DFT-HSE06 gives Sb2PoSe2 (space group R3m) a computed Eg^dir of 0.66 eV and a computed SOC-corrected band gap of 0.00 eV.

r2SCAN+rVV10 predicts that C6H5AsN2S2 (space group P-1) has an electric field gradient Vzz at As of -30.7 ×10²¹ V/m², an EFG asymmetry parameter η at the As site of 0.71, an abs(CQ) for As of 231 MHz and a highest As NQR frequency of 124 MHz.

DFT-r2SCAN gives Rh4La2GeSb3 (space group P-4m2) a μ0M of 0.041 T and a spin polarization ratio at the Fermi level of 14 %.

r2SCAN with spin–orbit coupling predicts that AlH2P3O10·2H2O (space group P2/c) has an energy separation of the spin-split valence bands of 0.00 meV, a VB spin-splitting coefficient α of 0.00 eV Å, a conduction-band spin splitting of 0.00 meV and a conduction-band spin-splitting coefficient α of 0.00 eV Å.

r2SCAN+rVV10 shifted to the HSE06 gap gives SrBa2S3 (space group Immm) a n∞ of 2.09, an ε∞ of 4.38, a RI at 589 nm of 2.18, a static electronic birefringence of 0.002, an optical anisotropy Δn (589 nm) of 0.003 and a Vd of 16.

r2SCAN+U predicts that MoZrCa2O6 (space group P21/c) has an electron effective mass of 1.60 m_0.

DFT-r2SCAN predicts that La2Fe3Ge5 (space group C2/m) has a formation energy from the elements of -0.41 eV/atom.

r2SCAN+rVV10 gives Sn2Se3 (space group R-3c) a N_5s(EF) of Sn in states/(eV·Sn atom) of 0.34, a N_5p(EF) of Sn in states/(eV·Sn atom) of 0.097 and a N_4p(EF) of Se in states/(eV·Se atom) of 0.59.

DFT-r2SCAN gives GaNi2Y5 (space group I4/mcm) a N_4d(EF) of Y in states/(eV·Y atom) of 1.03, a N_3d(EF) of Ni in states/(eV·Ni atom) of 0.29, a N_4s(EF) of Ga in states/(eV·Ga atom) of 0.026 and a N_4p(EF) of Ga in states/(eV·Ga atom) of 0.65.

DFT-r2SCAN gives W2AgErO8 (space group C2/m) a single-crystal elastic constant C44 of 28.2 GPa, a single-crystal elastic constant C55 of 61.0 GPa, a single-crystal elastic constant C66 of 49.5 GPa, a single-crystal elastic constant C15 of 11.2 GPa, a single-crystal elastic constant C25 of 10.5 GPa and a single-crystal elastic constant C35 of 3.2 GPa.

DFT-r2SCAN gives Zr2Pd3Pt4 (space group C2/m) a single-crystal elastic constant C44 of 104 GPa, a single-crystal elastic constant C55 of 73.5 GPa, a single-crystal elastic constant C66 of 103 GPa, a single-crystal elastic constant C15 of 18.9 GPa, a single-crystal elastic constant C25 of 1.0 GPa and a single-crystal elastic constant C35 of -34.5 GPa.

DFT-r2SCAN gives Fe3HfP2 (space group C2/m) a mean atoms-in-molecules (AIM) basin volume for Hf of 12.9 Å3, a mean atoms-in-molecules (AIM) basin volume for Fe of 10.6 Å3 and a mean atoms-in-molecules (AIM) basin volume for P of 15.3 Å3.